According to PBE, the (112̄0) facet of rhombohedral SSeZn₂ [R3m, no. 160] (4.0 Å thick) has a γ_surf of 0.26 J m⁻². At the PBEsol level, the (0 0 1) facet of Cu (14.3 Å thick) shows a γ_surf of 1.77 J m⁻². As measured, Cu (Fm-3m) has a mean surface energy of 1.725 J/m² (crystal-vapour). According to PET-OMat-S (machine-learned potential), the (1 0 0) facet of orthorhombic AgAlCo₄Ti₂ [Cmmm, no. 65] (15.1 Å thick) has a γ_surf of 2.10 J m⁻². According to PBE+D4, the (100) surface of CsCNO [Pnma] (11.7 Å film) (remark: doubtful: it includes the strain energy of another functional's geometry) has a γ_surf of 0.15 J m⁻². According to PET-MAD-S 1.6+D3(BJ) (machine-learned potential), the (0 1 0) facet of monoclinic Al₂As₂GaP [Cm, no. 8] (8.0 Å thick) has a γ_surf of 0.99 J m⁻². At the PBE level, the (0001) surface of WPb2 [P6222] (5.1 Å film) shows a γ_surf of 0.36 J m⁻². At the PET-MAD-S 1.6 (machine-learned potential) level, the (101̄0) facet of trigonal F₆Rb₂Sn [P3̄m1, no. 164] (5.4 Å thick) shows a γ_surf of 0.27 J m⁻². At the PET-OMat-S (machine-learned potential) level, the (1 1 0) facet of CdTe (9.1 Å thick) shows a γ_surf of 0.19 J m⁻². At the PET-OMAD-S (machine-learned potential) level, the (112̄0) facet of trigonal CdMgS₂ [P3m1, no. 156] (4.1 Å thick) shows a γ_surf of 0.43 J m⁻². At the PBE level, the (100) surface of HfTiGe2Si2 [C2] (4.3 Å film) (remark: doubtful: it includes the strain energy of another functional's geometry) shows a γ_surf of 1.31 J m⁻². According to PET-OMAD-S (machine-learned potential), the (11-20) surface of AlBP2 [P3m1] (10.5 Å film) has a γ_surf of 0.70 J m⁻². According to CHGNet 0.3.0 (machine-learned potential), the (110) surface of Si2N2O [Cmc21] (9.4 Å film) has a γ_surf of 1.58 J m⁻². According to r2SCAN+SOC, the (11-20) surface of TaNbC2 [R-3m] (9.4 Å film) (remark: doubtful: it includes the strain energy of another functional's geometry) has a γ_surf of 3.27 J m⁻². At the PBEsol level, the (001) surface of TaNi2 [I4/mmm] (3.9 Å film) shows a γ_surf of 2.74 J m⁻². At the PET-MAD-S 1.6 (machine-learned potential) level, the (112̄0) facet of rhombohedral As₂Ga₅P₃ [R3m, no. 160] (5.9 Å thick) shows a γ_surf of 0.83 J m⁻². According to CHGNet 0.3.0 (machine-learned potential), the (0 0 1) facet of low cristobalite (O₂Si) (7.1 Å thick) has a γ_surf of 1.86 J m⁻². As measured, O2Si (amorphous) has a mean surface energy of 0.26 J/m² (296 K, total surface energy (enthalpy), heat of solution).